First-principles data

* MoPtGe [Pnma]: GGA-PBEsol heat of formation -0.22 eV atom⁻¹